Calculations on the band of the bend of SiH bonded to three C (mixed with the motion of the slab's own bonds; skeletal bend at C bonded to four Si; the 3rd highest in wavenumber of 3 such; one mode per cell) at the reacting site after the step SiH4(g) → SiH3* + H* (at two bonded surface atoms (bare Si and bare C)) on 4H-SiC(11-20) surface with all other sites capped by H (cell area 1.1 nm²) with rev-vdW-DF2 (remark: the product may have lower forms; less sure, as it couples to atoms that were held) yield a harmonic vibrational wavenumber ν̃ of 711 1/cm.
Calculations on a Zn atom (bonded to 4 O at 1.91 to 2.08 Å) in amorphous In-Ga-Zn oxide (In:Ga:Zn = 1:1:2) (defect-free, quenched sample 1) with r²SCAN with semicore states (remark: such values missed their lab check; a learned potential made the glass) yield a ⁶⁷Zn NMR quadrupolar coupling parameter C_Q of 21.1 MHz.
Calculations on the gas-phase protolysis Ru(EtCp)2 + CH3OH → Ru(CH3O)(EtCp) + EtCpH (EtCpH: 1-ethylcyclopentadiene) with PW6B95-D3(BJ)//ωB97X-D3(BJ) (remark: the same calculation in ωB97M-V missed its lab check on activation energies; the saddle lies below the separated products) yield a ΔH‡(298 K) relative to separated reactants on the singlet surface of 194.7 kJ mol⁻¹.
Calculations on H adsorbed on Ir(111) (10.3 H/nm² adlayer (6 per cell), weakest-bound atom in its most stable position, in the presence of the other adatoms) with rev-vdW-DF2 yield a greatest distance moved by a host atom under the combined influence of the cell's H atoms of 0.13 Å and a host deformation energy E_def (per cell, all H atoms combined) of 0.15 eV.
With r²SCAN+rVV10, we obtain for the reaction NH2* + aniline → NHPh* + NH3 (surface group's replacement) on AlN(10-10), with one NH2 on each top Al and one H on each top N (0.93 nm² cell) a TS bond length of the new H-N bond of 1.02 Å, a TS bond length of the new Al-N bond of 2.41 Å, a saddle-point distance R(N···H) of the bond broken in the reaction of 2.23 Å and a saddle-point distance R(Al···N) of the bond broken in the reaction of 2.02 Å.
With HSE06-D3(BJ)//r²SCAN+rVV10, we obtain for the etch reaction MgF2(s) + 2 HCOOH(g) → Mg(HCOO)2(g) + 2 HF(g) of bulk MgF2 (P42/mnm) (remark: only r2SCAN+rVV10 has a lab check's verdict) a total reaction energy per atom removed of 3.34 eV.
Calculations on the gas-phase ion-pair formation e⁻ + EtCOMe → CH3CH2CO⁺ + CH3⁻ + e⁻ (parent molecule: 2-butanone) with ωB97M-V//ωB97X-D3(BJ) (remark: not checked against measurements) yield a 0 K thermochemical threshold energy of 10.26 eV.
With transition-state theory on optB88-vdW//r²SCAN+rVV10, we obtain for the reaction [C4H9S]* + Hf(NO3)4 → NO3* + [C4H9S]Hf(NO3)3 at a full inhibitor layer of butanethiol (bound by BuSH → C4H9S* + ½ H2; 5.7 per nm²), less one molecule per cell, on bare ruthenium(0001) (cell footprint 1.57 nm², gas pressure set to 10 Pa) (remark: not checked against measurements; from a constrained structure, not a true saddle; the adsorbed precursor is ionized, so this holds only at about one per cell; the top may be a constrained point on the way into the layer; with estimated vibrations) a log₁₀ of the net reaction rate per surface site (s⁻¹) at 150 °C, side reactions ignored of -17.3, a log₁₀ of the net reaction rate per surface site (s⁻¹) at 250 °C, side reactions ignored of -12.4 and a log₁₀ of the net reaction rate per surface site (s⁻¹) at 350 °C, side reactions ignored of -9.6.
Calculations on a Ti(i) center in baddeleyite-type HfO2 (charge -1, spin 1/2, about C1 symmetry, nucleus: Ti with 6 O at 2.05 to 2.64 Å and 3 Hf at 2.51 to 2.79 Å, part of the defect and with the most spin) with PBEsol on HSE06 geometries (remark: not checked against measurements) yield a quadrupole coupling constant eQV_zz/h for titanium-47 of 56.9 MHz.
Calculations on HfO2 (polar orthorhombic, No. 29) doped with La and Nb on 6.25% and 6.25% of the cation sites respectively (Hf28La2Nb2O64 SQS (one configuration), (001) film, in-plane strain 0% biaxial, single domain, long axis labelled 1, polarization axis labelled 3 with its sense taken from the fluorite parent) with r²SCAN+rVV10 yield a clamped-ion piezoelectric constant e33 of 0.63 C/m², an internal-relaxation part of the piezoelectric stress coefficient e33 of -2.23 C/m² and a clamped-ion elastic stiffness C33 of 442 GPa.
With HISS, we obtain for a V(O) center in sinoite (Si2N2O) (spin-polarized, total moment 1 μB at charge state +1 and 0 μB at charge state 0) (remark: one charge is never the lowest (negative U); such values missed their lab check) an Eem^vert (e⁻ capture, initial q = +1) of 3.88 eV and a vertical photoionisation energy for hole release from charge state +1 of 3.55 eV.
With r²SCAN+rVV10, we obtain for a rutile cell of 16 TiO2 formula units with 2 Ti replaced with Al and 1 O atom removed (lowest arrangement found, (100) film at -2% biaxial strain, space group Cm, the ideal rutile cell's axes) (remark: not checked against measurements; the rutile cell can't hold a distortion that may lower it; undoped rutile TiO2 comes out much too soft; includes local shifts around the defects) an average a-axis polar displacement of titanium atoms of 0.036 Å, a mean polar displacement Δ_Ti along b of 0.033 Å, an average polar displacement of Ti along c of 0.000 Å and an ionic polarization P_ion (nominal charges) of 7.8 μC/cm2.
Calculations on a Fe(Si) center in α-quartz SiO2 (P3_221) (spin-polarized, total moment 3 μB at charge state +1 and 4 μB at charge state 0) with DFT-r2SCAN (remark: from an extrapolated curve; such values missed their lab check) yield a lattice relaxation energy in charge state +1, starting from the relaxed structure of charge state 0 of 0.91 eV and a Huang–Rhys factor on the q = +1 potential energy surface, starting from the q = 0 structure of 20.
Calculations on the gas-phase ion-pair formation e⁻ + Ru(C6H6)(chd) → Ru(C6H6)⁻ + chd⁺ + e⁻ (chd: 1,3-cyclohexadiene) with B2GP-PLYP-D3(BJ)//ωB97X-D3(BJ) (remark: not checked against measurements) yield a 0 K thermochemical threshold energy of 11.55 eV.
Calculations on the production of NH2⁻ plus BH2 by dissociative attachment of a free electron to vapor-phase BH2(NH2) with B2GP-PLYP-D3(BJ)//ωB97X-D3(BJ) (remark: not checked against measurements) yield a 0 K thermochemical threshold energy of 5.32 eV.
With DFT-r2SCAN, we obtain for Nb on Ga's site in wurtzite GaN (P63mc) (charge +2) (remark: such values missed their lab check, which had only other elements) an initial-state EB(defective) − EB(pristine) for Ga 2p, averaged over 3 atoms 3.2 Å from the defect center of 0.94 eV and an initial-state EB(defective) − EB(pristine) for Ga 2p, averaged over 9 atoms 3.3 Å from the defect center of 0.94 eV.